Computed values

Calculations on the reaction N-H* + Ru(tmm)(CO)3 → N-Ru(CO)3(tmm·H)* (Ru(tmm)(CO)3 = tricarbonyl(trimethylenemethane)ruthenium) on α-cristobalite SiO2(101) with 4.9 NH2 per nm² (1.63 nm² cell, gas at 10 Pa) with transition-state theory on rev-vdW-DF2//r2SCAN+rVV10 (remark: this method missed its lab check on sticking probabilities; a lower path may exist; the product can fall back, so it assumes a further step that takes 1 s; the slab has a lower form; the surface is metastable, as it has a lower form; with estimated vibrations) yield a common logarithm of the net per-site reaction rate in s⁻¹ at 150 °C, competition from other reactions ignored of -12.9, a common logarithm of the net per-site reaction rate in s⁻¹ at 250 °C, competition from other reactions ignored of -13.1, a common logarithm of the net per-site reaction rate in s⁻¹ at 350 °C, competition from other reactions ignored of -13.2 and a common logarithm of the net per-site reaction rate in s⁻¹ at 450 °C, competition from other reactions ignored of -13.2.

With transition-state theory on rev-vdW-DF2//r2SCAN+rVV10, we obtain for the reaction O-[C3H9Si]* + Hf(NMe2)4 → O-Hf(NMe2)3* + [C3H9Si]NMe2 (Hf(NMe2)4 = tetrakis(dimethylamido)hafnium) at a full inhibitor layer of (dimethylamino)trimethylsilane (bound by SiMe3(NMe2) + H* → SiC3H9* + C2H7N; 2.8 per nm²) on hydroxylated (0001) face of hexagonal wurtzite ZnO with OH in bridging positions at 5.6 groups per nm² (A = 1.44 nm², P = 10 Pa) (remark: not checked against measurements; a higher saddle may lie on the way; from a constrained structure, not a true saddle; the polar slab has an unscreened field; the separated products may be too high; with estimated vibrations) a common logarithm of the net per-site reaction rate in s⁻¹ at 150 °C, competition from other reactions ignored of -41.7, a common logarithm of the net per-site reaction rate in s⁻¹ at 250 °C, competition from other reactions ignored of -35.2 and a common logarithm of the net per-site reaction rate in s⁻¹ at 350 °C, competition from other reactions ignored of -30.8.

With transition-state theory on optB88-vdW//r2SCAN+rVV10, we obtain for the reaction TiI4 → TiI3* + I* at a full inhibitor layer of aniline (bound by aniline → C6H6N* + ½ H2; 4.5 per nm²), less one molecule per cell, on clean TiN (100) facet (A = 1.78 nm², P = 10 Pa) (remark: not checked against measurements; from a constrained structure, not a true saddle; the product can fall back, so it assumes a further step that takes 1 s; the top may be a constrained point on the way into the layer; with estimated vibrations) a common logarithm of the net per-site reaction rate in s⁻¹ at 250 °C, competition from other reactions ignored of -4.4, a common logarithm of the net per-site reaction rate in s⁻¹ at 400 °C, competition from other reactions ignored of -6.4 and a common logarithm of the net per-site reaction rate in s⁻¹ at 550 °C, competition from other reactions ignored of -7.7.

Calculations on the reaction [C6H5O]* + HfCl4 → Cl* + [C6H5O]HfCl3 at a full inhibitor layer of phenol (bound by phenol → C6H5O* + ½ H2; 4.7 per nm²), less one molecule per cell, on Cu(111) (clean surface) (A = 1.48 nm², P = 10 Pa) with transition-state theory on r2SCAN+rVV10 (remark: not checked against measurements; no saddle was found; the products lie above the transition state; with estimated vibrations) yield a common logarithm of the net per-site reaction rate in s⁻¹ at 150 °C, competition from other reactions ignored of 4.2, a common logarithm of the net per-site reaction rate in s⁻¹ at 250 °C, competition from other reactions ignored of 4.1 and a common logarithm of the net per-site reaction rate in s⁻¹ at 350 °C, competition from other reactions ignored of 4.1.

Calculations on the reaction C3H4F3S* + H* → CF3C2H4SH at a full inhibitor layer of CF3C2H4SH (bound by CF3C2H4SH + OH* → C3H4SF3* + H2O; 3.3 per nm²) on amorphous HfO2 surface with an OH density of 6.7 nm⁻² (simulation cell cross-section 1.19 nm²) with transition-state theory on ωB97M-V//r2SCAN+rVV10 (remark: r2SCAN+rVV10 missed its lab check on layers' densities and losses; no saddle was found; one patch of a glass that a learned potential made; the loss may only thin the layer) yield a common logarithm of the net per-site reaction rate in s⁻¹ at 150 °C, competition from other reactions ignored of -8.9, a common logarithm of the net per-site reaction rate in s⁻¹ at 250 °C, competition from other reactions ignored of -3.7, a common logarithm of the net per-site reaction rate in s⁻¹ at 350 °C, competition from other reactions ignored of -0.1 and a common logarithm of the net per-site reaction rate in s⁻¹ at 450 °C, competition from other reactions ignored of 2.4.

Calculations on the reaction O-H* + Mo(C6H6)2 → O-Mo(C6H6)(C6H6·H)* on amorphous TiO2 surface with an OH density of 4.1 nm⁻² (A = 1.46 nm², P = 10 Pa) with transition-state theory on rev-vdW-DF2//r2SCAN+rVV10 (remark: this method missed its lab check on sticking probabilities; a lower path may exist; a structure isn't fully relaxed; an electron probably moves on adsorption; one patch of a glass that a learned potential made; the adsorbed molecule is an ion; the path was followed in a higher electronic state; the product can fall back, so it assumes a further step that takes 1 s; with estimated vibrations) yield a common logarithm of the net per-site reaction rate in s⁻¹ at 150 °C, competition from other reactions ignored of -5.9, a common logarithm of the net per-site reaction rate in s⁻¹ at 250 °C, competition from other reactions ignored of -4.8, a common logarithm of the net per-site reaction rate in s⁻¹ at 350 °C, competition from other reactions ignored of -5.8 and a common logarithm of the net per-site reaction rate in s⁻¹ at 450 °C, competition from other reactions ignored of -6.7.

Calculations on the reaction [C2H3O2]* + Ru(EtCp)2 → EtCp* + [C2H3O2]Ru(EtCp) (Ru(EtCp)2 = bis(ethylcyclopentadienyl)ruthenium) at a full inhibitor layer of acetic acid (bound by AcOH + OH* → C2H3O2* + H2O; 3.8 per nm²) on disordered RuO2 on Ru(0001) with an OH density of 3.8 nm⁻² (ruthenium native-oxide model) (A = 1.57 nm², P = 10 Pa) with transition-state theory on rev-vdW-DF2//r2SCAN+rVV10 (remark: not checked against measurements; its electronic state is in doubt; no saddle was found; one patch of a glass that a learned potential made; the products lie above the transition state; with estimated vibrations) yield a common logarithm of the net per-site reaction rate in s⁻¹ at 150 °C, competition from other reactions ignored of -27.7, a common logarithm of the net per-site reaction rate in s⁻¹ at 250 °C, competition from other reactions ignored of -21.8 and a common logarithm of the net per-site reaction rate in s⁻¹ at 350 °C, competition from other reactions ignored of -17.8.

Calculations on the reaction Ru(EtCp)* + H2 → RuH(EtCp)* + H* (with that H on an atom that held the fragment) on amorphous WO3 with 4.1 OH per nm² (a model of tungsten's native oxide), carrying the product of O-H* + Ru(EtCp)(dmpd) → O-Ru(EtCp)* + Hdmpd (A = 1.46 nm², P = 10 Pa) with transition-state theory on rev-vdW-DF2//r2SCAN+rVV10 (remark: not checked against measurements; one patch of a glass that a learned potential made; the adsorbed and transition states count from slightly different forms of the surface; the precursor's own reaction is doubtful; the product can fall back, so it assumes a further step that takes 1 s; the reference surface relaxed to a lower form) yield a common logarithm of the net per-site reaction rate in s⁻¹ at 150 °C, competition from other reactions ignored of -16.3, a common logarithm of the net per-site reaction rate in s⁻¹ at 250 °C, competition from other reactions ignored of -15.2, a common logarithm of the net per-site reaction rate in s⁻¹ at 350 °C, competition from other reactions ignored of -14.4 and a common logarithm of the net per-site reaction rate in s⁻¹ at 450 °C, competition from other reactions ignored of -13.9.

With transition-state theory on rev-vdW-DF2//r2SCAN+rVV10, we obtain for the reaction Hf(NMe2)4 → Hf(NMe2)3* + NMe2* (Hf(NMe2)4 = tetrakis(dimethylamido)hafnium) at a full inhibitor layer of pyridine (bound by pyridine → C5H4N* + ½ H2; 4.2 per nm²) on Pt(111) (clean surface) (A = 1.67 nm², P = 10 Pa) (remark: not checked against measurements; from a constrained structure, not a true saddle; the final products' energy is unknown; with estimated vibrations) a common logarithm of the net per-site reaction rate in s⁻¹ at 150 °C, competition from other reactions ignored of -42.4, a common logarithm of the net per-site reaction rate in s⁻¹ at 250 °C, competition from other reactions ignored of -35.7 and a common logarithm of the net per-site reaction rate in s⁻¹ at 350 °C, competition from other reactions ignored of -31.2.

Calculations on the reaction NiCp2 → C10H9Ni* + H* (by C-H scission; NiCp2 = bis(cyclopentadienyl)nickel) at a full inhibitor layer of aniline (bound by aniline → C6H6N* + ½ H2; 1.9 per nm²), less one molecule per cell, on bare Ru(0001) (1.57 nm² cell, gas at 10 Pa) with transition-state theory on r2SCAN+rVV10 (remark: not checked against measurements; a higher saddle may lie on the way; assumes that the H is carried off; with estimated vibrations) yield a common logarithm of the net per-site reaction rate in s⁻¹ at 150 °C, competition from other reactions ignored of 4.3, a common logarithm of the net per-site reaction rate in s⁻¹ at 250 °C, competition from other reactions ignored of 4.2 and a common logarithm of the net per-site reaction rate in s⁻¹ at 350 °C, competition from other reactions ignored of 4.2.

Calculations on the reaction HfCl4 → HfCl3* + Cl* at a full inhibitor layer of ethanethiol (bound by EtSH → C2H5S* + ½ H2; 6.1 per nm²), less one molecule per cell, on W(110) (clean surface) (A = 1.48 nm², P = 10 Pa) with transition-state theory on r2SCAN+rVV10 (remark: not checked against measurements; from a constrained structure, not a true saddle; the product can fall back, so it assumes a further step that takes 1 s; the top may be a constrained point on the way into the layer; the top of the way in, as none of the reaction's own was located; with estimated vibrations) yield a common logarithm of the net per-site reaction rate in s⁻¹ at 150 °C, competition from other reactions ignored of 1.2.

With transition-state theory on r2SCAN+rVV10, we obtain for the reaction Mo(cht)(CO)3 → Mo(cht)(CO)2* + CO* (Mo(cht)(CO)3 = tricarbonyl(cycloheptatriene)molybdenum) at a full inhibitor layer of acetic acid (bound by AcOH → C2H3O* + O* + ½ H2; 3.9 per nm²), less one molecule per cell, on Mo(110) (clean surface) (A = 1.54 nm², P = 10 Pa) (remark: not checked against measurements; a higher saddle may lie on the way; the product can fall back, so it assumes a further step that takes 1 s; with estimated vibrations) a common logarithm of the net per-site reaction rate in s⁻¹ at 150 °C, competition from other reactions ignored of 1.2, a common logarithm of the net per-site reaction rate in s⁻¹ at 250 °C, competition from other reactions ignored of 1.1 and a common logarithm of the net per-site reaction rate in s⁻¹ at 350 °C, competition from other reactions ignored of -0.1.

Calculations on the reaction MoH2(C5H5)* + H2 → MoH3* + CpH on amorphous Al2O3 with 7.2 OH per nm², carrying the product of O-H* + MoCp2H2 → O-MoH2(C5H5)* + CpH (1.11 nm² cell, gas at 10 Pa) with transition-state theory on ωB97M-V//r2SCAN+rVV10 (remark: not checked against measurements; a lower path may exist; a spin crossing wasn't calculated; one patch of a glass that a learned potential made; the product can fall back, so it assumes a further step that takes 1 s; the slab has a lower form) yield a common logarithm of the net per-site reaction rate in s⁻¹ at 150 °C, competition from other reactions ignored of -20.6, a common logarithm of the net per-site reaction rate in s⁻¹ at 250 °C, competition from other reactions ignored of -18.7, a common logarithm of the net per-site reaction rate in s⁻¹ at 350 °C, competition from other reactions ignored of -16.8 and a common logarithm of the net per-site reaction rate in s⁻¹ at 450 °C, competition from other reactions ignored of -13.5.

With transition-state theory on rev-vdW-DF2//r2SCAN+rVV10, we obtain for the reaction [C4H9S]* + HfCl4 → Cl* + [C4H9S]HfCl3 at a full inhibitor layer of butanethiol (bound by BuSH → C4H9S* + ½ H2; 7.0 per nm²) on Rh(111) (clean surface) (A = 0.99 nm², P = 10 Pa) (remark: not checked against measurements; an inhibitor lifts off the surface, over an unknown barrier; from a constrained structure, not a true saddle; its electronic state is in doubt; r2SCAN+rVV10's magnetism here may be an artefact; the final products' energy is unknown; with estimated vibrations) a common logarithm of the net per-site reaction rate in s⁻¹ at 150 °C, competition from other reactions ignored of -43.8, a common logarithm of the net per-site reaction rate in s⁻¹ at 250 °C, competition from other reactions ignored of -35.5 and a common logarithm of the net per-site reaction rate in s⁻¹ at 350 °C, competition from other reactions ignored of -29.9.

Calculations on the reaction MoO2Cl2 → MoO2Cl* + Cl* at a full inhibitor layer of aniline (bound by aniline → aniline*; 1.3 per nm²), less one molecule per cell, on Ir(111) (clean surface) (A = 1.59 nm², P = 10 Pa) with transition-state theory on r2SCAN+rVV10 (remark: not checked against measurements; an unconfirmed saddle; the product can fall back, so it assumes a further step that takes 1 s; with estimated vibrations) yield a common logarithm of the net per-site reaction rate in s⁻¹ at 250 °C, competition from other reactions ignored of 2.6, a common logarithm of the net per-site reaction rate in s⁻¹ at 400 °C, competition from other reactions ignored of 2.2 and a common logarithm of the net per-site reaction rate in s⁻¹ at 550 °C, competition from other reactions ignored of 1.9.

Calculations on the reaction C6H11* + H2O → C6H12O + H* at a full inhibitor layer of 3-hexyne (bound by hexyne + H* → C6H11*; 2.7 per nm²) on native oxide of molybdenum, modeled as amorphous MoO3 with 4.1 OH per nm² (A = 1.46 nm², P = 10 Pa) with transition-state theory on rev-vdW-DF2//r2SCAN+rVV10 (remark: r2SCAN+rVV10 missed its lab check on layers' densities and losses; a higher saddle may lie on the way; an unconfirmed saddle; one patch of a glass that a learned potential made; the loss may only thin the layer; with estimated vibrations) yield a common logarithm of the net per-site reaction rate in s⁻¹ at 150 °C, competition from other reactions ignored of -11.5, a common logarithm of the net per-site reaction rate in s⁻¹ at 250 °C, competition from other reactions ignored of -9.1, a common logarithm of the net per-site reaction rate in s⁻¹ at 350 °C, competition from other reactions ignored of -7.5 and a common logarithm of the net per-site reaction rate in s⁻¹ at 450 °C, competition from other reactions ignored of -6.2.

Calculations on the reaction N-H* + Si(NCO)4 → N-Si(NCO)3* + HNCO on a-Si3N4 surface bearing 4.3 NH2 groups and 4.3 NH groups per nm² (A = 1.16 nm², P = 10 Pa) with transition-state theory on ωB97M-V//r2SCAN+rVV10 (remark: r2SCAN+rVV10 missed its lab check on sticking probabilities; its edge-sharing tetrahedra may be unusually reactive; one patch of a glass that a learned potential made; the slab has a lower form) yield a common logarithm of the net per-site reaction rate in s⁻¹ at 150 °C, competition from other reactions ignored of 2.5, a common logarithm of the net per-site reaction rate in s⁻¹ at 250 °C, competition from other reactions ignored of 1.2, a common logarithm of the net per-site reaction rate in s⁻¹ at 350 °C, competition from other reactions ignored of 0.3 and a common logarithm of the net per-site reaction rate in s⁻¹ at 450 °C, competition from other reactions ignored of -0.3.

With transition-state theory on rev-vdW-DF2//r2SCAN+rVV10, we obtain for the reaction O-[C3H9Si]* + Ru(EtCp)2 → O-Ru(EtCp)* + [C3H9Si]EtCp (Ru(EtCp)2 = bis(ethylcyclopentadienyl)ruthenium) at a full inhibitor layer of (dimethylamino)trimethylsilane (bound by SiMe3(NMe2) + H* → SiC3H9* + C2H7N; 2.8 per nm²) on native oxide of Co metal (wurtzite CoO(0001) model, 5.7 bridging OH groups per nm²) (A = 1.40 nm², P = 10 Pa) (remark: not checked against measurements; from a constrained structure, not a true saddle; the final products' energy is unknown; this method nearly closes the oxide's gap; with estimated vibrations) a common logarithm of the net per-site reaction rate in s⁻¹ at 150 °C, competition from other reactions ignored of -69.0, a common logarithm of the net per-site reaction rate in s⁻¹ at 250 °C, competition from other reactions ignored of -56.0 and a common logarithm of the net per-site reaction rate in s⁻¹ at 350 °C, competition from other reactions ignored of -47.2.

With transition-state theory on rev-vdW-DF2//r2SCAN+rVV10, we obtain for the reaction GeCl4 → GeCl3* + Cl* (opening one of the surface's Si-Ge bonds) on Si0.5Ge0.5(100)-(2×1):H (1 H per dimer atom) (A = 1.22 nm², P = 10 Pa) (remark: this method missed its lab check on sticking probabilities; a lower path may exist; an upper limit; one random arrangement of the alloy; other bonds change too; the product can fall back, so it assumes a further step that takes 1 s; the product may have a lower form; with estimated vibrations) a common logarithm of the net per-site reaction rate in s⁻¹ at 150 °C, competition from other reactions ignored of -14.8, a common logarithm of the net per-site reaction rate in s⁻¹ at 250 °C, competition from other reactions ignored of -14.4, a common logarithm of the net per-site reaction rate in s⁻¹ at 350 °C, competition from other reactions ignored of -14.0 and a common logarithm of the net per-site reaction rate in s⁻¹ at 450 °C, competition from other reactions ignored of -13.8.

With transition-state theory on r2SCAN+rVV10, we obtain for the reaction [C4H9O3P]H* + MoO2Cl2 → [C4H9O3P]MoOCl2(OH)* at a full inhibitor layer of butylphosphonic acid (bound by BuPO3H2 → PC4H10O3* + ½ H2; 5.4 per nm²) on Co(0001) (clean surface) (A = 1.47 nm², P = 10 Pa) (remark: not checked against measurements; a higher saddle may lie on the way; an unconfirmed saddle; the product can fall back, so it assumes a further step that takes 1 s; with estimated vibrations) a common logarithm of the net per-site reaction rate in s⁻¹ at 250 °C, competition from other reactions ignored of -26.9, a common logarithm of the net per-site reaction rate in s⁻¹ at 400 °C, competition from other reactions ignored of -23.9 and a common logarithm of the net per-site reaction rate in s⁻¹ at 550 °C, competition from other reactions ignored of -21.9.

With transition-state theory on rev-vdW-DF2//r2SCAN+rVV10, we obtain for the reaction Hf(NMe2)4 → Hf(NMe2)3* + NMe2* (Hf(NMe2)4 = tetrakis(dimethylamido)hafnium) at a full inhibitor layer of aniline (bound by aniline → C6H6N* + H*; 2.7 per nm²), less one molecule per cell, on NiSi(010) without adsorbates, in the Pnma convention that takes b as the shortest axis (A = 1.13 nm², P = 10 Pa) (remark: not checked against measurements; an unconfirmed saddle; the product can fall back, so it assumes a further step that takes 1 s; the slab has a lower form; with estimated vibrations) a common logarithm of the net per-site reaction rate in s⁻¹ at 150 °C, competition from other reactions ignored of -10.7, a common logarithm of the net per-site reaction rate in s⁻¹ at 250 °C, competition from other reactions ignored of -12.6 and a common logarithm of the net per-site reaction rate in s⁻¹ at 350 °C, competition from other reactions ignored of -13.9.